Li₂IrIn [F-43m, no. 216], (001)-oriented single crystal, current in the (001) plane at 90° to [110], completely diffuse boundary scattering at the surfaces; r2SCAN + a Boltzmann size-effect model (remark: not checked against measurements; its bulk resistivity comes from a calculation that missed its lab check); line resistivity at 295 K (5 nm CD, aspect ratio 1): 28.3 μΩ·cm; line resistivity at 295 K (10 nm CD, aspect ratio 1): 18.2 μΩ·cm; line resistivity at 295 K (20 nm CD, aspect ratio 1): 12.8 μΩ·cm
vacant O site with NH introduced, near the interface of amorphous SiO₂ on amorphous InGaZnO₄, 1.2 Å deep in a-InGaZnO₄, measured from interface 2; r²SCAN (remark: one site in one model; shallow levels aren't counted); stable defect charge from VBM to CBM of amorphous InGaZnO₄: 0.00 e
baddeleyite-type HfO₂, point defect C_O, charge +3, spin 1/2, on the O site with 3 Hf at a mean 2.08 Å, about C1 symmetry, nucleus: O with 1 C at 1.40 Å and 3 Hf at 2.19 to 2.60 Å, 1.4 Å from the atom with the most spin; HSE06; ¹⁷O isotropic hyperfine coupling constant: -10.5 MHz; uniaxial hyperfine constant b of the oxygen-17 nucleus (A∥ = a + 2b): -15.6 MHz; CQ(¹⁷O): -7.96 MHz; η_EFG: 0.63; Voronoi atomic spin population ρ: 0.095 electrons; atomic s spin population ρs (PAW sphere): 0.002 electrons
bare W(110), reaction MoO2Cl2 → MoO2Cl2* (between the inhibitors) at a full inhibitor layer of butylphosphonic acid (bound by BuPO3H2 → PC4H10O3* + ½ H2; 5.4 per nm²), less one molecule per cell,, 1.48 nm² cell, gas at 10 Pa; transition-state theory on rev-vdW-DF2//r2SCAN+rVV10 (remark: not checked against measurements; from a constrained structure, not a true saddle; the adsorbed precursor is ionized, so this holds only at about one per cell; the inhibitors move aside, over an unknown barrier; the reference layer relaxed to a lower form; the top may be a constrained point on the way into the layer; with estimated vibrations); log10 of the net rate per site in s⁻¹ at 250 °C, ignoring competing reactions: 1.9; log10 of the net rate per site in s⁻¹ at 400 °C, ignoring competing reactions: 1.4; log10 of the net rate per site in s⁻¹ at 550 °C, ignoring competing reactions: 1.0
bare Pt(111) surface, reaction Hf(NEtMe)4 → Hf(NEtMe)3* + NEtMe* (Hf(NEtMe)4 = tetrakis(ethylmethylamido)hafnium), A = 1.07 nm² per cell; optB88-vdW//r2SCAN+rVV10 (remark: r2SCAN+rVV10 missed its lab check on barriers; crowded by its periodic images; its electronic state is in doubt; the saddle may be that of another motion); ETS − EIS, with the adsorbed state as initial state (IS): 0.65 eV; apparent activation energy relative to the separated reactants: -3.00 eV
orthorhombic Pca2₁ Hf₀.₅Zr₀.₅O₂, (001) epitaxial film, +3% biaxial strain, alloy modeled by one Hf₁₆Zr₁₆O₆₄ SQS; r2SCAN+rVV10; average Born effective charge of Hf: 5.24 e; average Born effective charge of Zr: 5.32 e; average Born effective charge of O: -2.64 e
bond-breaking step that turns adsorbed AlH(CH₃) into adsorbed Al(CH₃) plus hydrogen adatom on Al/Ni-terminated NiAl(110); harmonic transition-state theory on r2SCAN+rVV10//rev-vdW-DF2 (remark: the same calculation in rev-vdW-DF2 missed its lab check on barriers); log₁₀ of the forward rate constant kf (s⁻¹) at 200 °C: 12.7; log₁₀ of the forward rate constant kf (s⁻¹) at 300 °C: 12.8; log₁₀ of the forward rate constant kf (s⁻¹) at 400 °C: 12.9; log10 of the reverse rate constant in s⁻¹ at 300 °C, per site at unit coverages: 11.2
bilayer of WSSe (Se-W-S from the bottom) on MoSSe (Se-Mo-S from the bottom) in AbA CbC stacking, stacking written from the bottom layer up, anion sites capitalized, lattice mismatch fully accommodated by strain; r2SCAN+rVV10 (remark: not checked against measurements); Ev(Γ) vs. top-surface vacuum level: -5.931 eV; proportion of the valence-band-edge state localised in layer 1 from the bottom: 14 %; proportion of the valence-band-edge state localised in layer 2 from the bottom: 86 %; conduction band edge at K with respect to the vacuum level above the slab: -5.171 eV; CBM weight on layer 1 from the bottom: 100 %; CBM weight on layer 2 from the bottom: 0.00 %
amorphous form of InGaZnO₄, H atom (neighbours Ga at 1.60 Å (which has 3 O), Zn at 1.85 Å (4 O), Zn at 2.20 Å (2 O); nearest O at 2.67 and 2.68 Å) at an O vacancy holding one H (charge -1; as H on metal; the missing O was bonded to 1 Ga and 2 Zn; nearest metals Zn at 1.9 Å, Ga at 2.0 Å, Zn at 2.1 Å, Ga at 2.6 Å and Zn at 2.9 Å); HSE06 on r2SCAN geometries (remark: such values missed their lab check, which had only other elements; a learned potential made the glass; metals trap two of the electrons, and in HSE06 such forms are almost never as stable as charge +1; includes a lasting rearrangement of the glass); ²H quadrupole coupling C_Q (eQV_zz/h): 0.075 MHz; quadrupolar asymmetry: 0.31
two-atom system of uncharged Mn and Xe in free space, lowest-lying state found, unrestricted orbitals; scalar-relativistic r2SCAN; total spin squared ⟨S²⟩ at an interatomic distance of 3.5 Å: 8.78; total spin squared ⟨S²⟩ at an interatomic distance of 3.75 Å: 8.78
a-HfO₂/a-In₃GaZn₂O₈ stack, model's only O atom bonded to two Ga, one In and one Zn in the amorphous In3GaZn2O8 in a stack; PBEsol on HSE06 geometries (remark: atoms' shifts narrowly missed their lab check; one small model of the interface); O 1s binding energy shift in the initial-state approximation, relative to the average binding energy in the interior of the amorphous In₃GaZn₂O₈: 0.28 eV
wurtzite ZnO, point defect F_O, using elemental reference phases for the atomic chemical potentials; r2SCAN with HSE06 band edges (remark: not checked against measurements); midgap formation energy: -1.45 eV; most stable charge state with the Fermi level at midgap: 1 e
ZnTe [F-43m, no. 216], point defect Cl_Te, using elemental reference phases for the atomic chemical potentials; rev-vdW-DF2 with HSE06 band edges (remark: not checked against measurements); midgap formation energy: -0.10 eV; most stable charge state with the Fermi level at midgap: 1 e
CH₃OH on Ni-terminated δ-Ni₂Si(100), axes b < a < c; optB88-vdW//rev-vdW-DF2 (remark: the same calculation in rev-vdW-DF2 missed its lab check on binding energies); Gibbs adsorption energy within the harmonic approximation at 200 °C and 10 Pa: 0.33 eV; Gibbs adsorption energy within the harmonic approximation at 300 °C and 10 Pa: 0.56 eV; Gibbs adsorption energy within the harmonic approximation at 400 °C and 10 Pa: 0.79 eV
F⁺ fragment ion production via e⁻ + SiF(NCO) → Si(NCO) + F⁺ + 2e⁻ in the gas phase; ωB97M-V//ωB97X-D3(BJ) (remark: not checked against measurements); 0 K thermochemical threshold energy: 23.82 eV
the gas-phase ion-pair formation e⁻ + RuBr3 → RuBr2⁺ + Br⁻ + e⁻; ωB97M-V//ωB97X-D3(BJ) (remark: not checked against measurements; a ground state's spin is unsure); 0 K thermochemical threshold energy: 7.95 eV
amorphous ternary oxide containing gallium and zinc in a mole ratio of 1 to 1, O atom (bonded to 2 Ga and 1 Zn; 3.81 Å from the defect) at interstitial H (charge +1; as a hydroxyl; nearest metals Ga at 2.4 Å, Ga at 2.4 Å, Ga at 2.9 Å, Ga at 3.1 Å and Ga at 3.7 Å); r²SCAN (remark: such values missed their lab check; a learned potential made the glass); oxygen-17 quadrupolar coupling C_Q: 6.58 MHz; quadrupolar asymmetry: 0.40
amorphous In-Ga-Zn oxide (In:Ga:Zn = 3:1:2), H atom (of a hydroxyl; nearest O at 0.973 and 2.39 Å; its O has Zn at 1.99 Å (which has 4 O), In at 2.16 Å (6 O), Ga at 2.30 Å (5 O)) at interstitial H (charge +1; as a hydroxyl; nearest metals Zn at 2.5 Å, In at 2.7 Å, Ga at 2.8 Å, Ga at 3.0 Å and In at 3.1 Å); HSE06 on r2SCAN geometries (remark: such values missed their lab check, which had only other elements; a learned potential made the glass; the structure isn't a minimum in HSE06); ²H quadrupole coupling C_Q (eQV_zz/h): 0.277 MHz; quadrupolar asymmetry: 0.03
fragmentation of surface-bound Mo(HBr)NBr into surface-bound MoNBr and HBr on the (001) face of beta-Mo₂N terminated by molybdenum and nitrogen; harmonic transition-state theory on rev-vdW-DF2 (remark: this method missed its lab check on barriers); log₁₀ of the forward rate constant kf (s⁻¹) at 200 °C: 10.2; log₁₀ of the forward rate constant kf (s⁻¹) at 300 °C: 10.6; log₁₀ of the forward rate constant kf (s⁻¹) at 400 °C: 10.9; log10 of the reverse rate constant in s⁻¹ at 300 °C, per site at unit coverages: 8.7
clean NiSi(010) (Pnma setting, b the shortest axis), Cl atom (bonded to Al, and to Si of the surface) of intact adsorbed AlCl3, areal coverage of 0.89 per square nanometer; r2SCAN ΔSCF on r2SCAN+rVV10 geometries (remark: its lab check passed, but had no case like this; the thin slab distorts; the surface is metastable, as it has a lower form); EB(Cl 2p3/2) (EF = 0, calibrated to one experimental line): 199.52 eV
SiO₂ (amorphous, dried, strained and exposed Si, free OH: 1.4/nm²), C atom (bonded to 3 H and C) of intact adsorbed EtOH, areal coverage of 0.69 per square nanometer; r2SCAN+rVV10 (remark: one small patch, and a learned potential made the glass; the surface is metastable, as it has a lower form); interatomic distance between bonded C and H atoms: 1.09 Å; C-C bond distance: 1.50 Å; height h above the top non-H atom of the adsorbate-free slab: 0.0 Å
TiSi [Pnma, no. 62]; RPBE on rescaled r2SCAN geometries (remark: not checked against measurements); ballistic conductance per cross-sectional area of the bulk crystal for [100] transport at 300 K: 0.243 ×10¹⁵ S/m²
Σ25 (430)[001] symmetric tilt grain boundary in fcc Rh; r2SCAN + Landauer transport (remark: this method missed its lab check; may not be converged); Sharvin-corrected specific resistance: 0.187 fΩ m²; R̄: 30.4 %; Landauer conductance per unit area: 1.626 ×10¹⁵ S/m²
unsupported 6-cation-layer slab model of the rutile (P42/mnm) SnO₂ (100) surface, 2×1 cell, with 1 × (O replaced by 2 Cl) on each face per 30 Å² cell; PBEsol on r2SCAN+rVV10 geometries (remark: not checked against measurements); E_surf (mean of both faces, relative to the crystal and free HCl and H2O at 0 K): 0.6 J/m²; energy relative to the bulk rutile (P42/mnm) phase and free HCl and H2O at 0 K: 201.9 meV per cation; reaction energy relative to the bare film per O replaced by 2 Cl, consuming HCl and releasing H₂O (negative if favorable): -1.193 eV; absolute vacuum-level difference between the two surfaces: 0.00 eV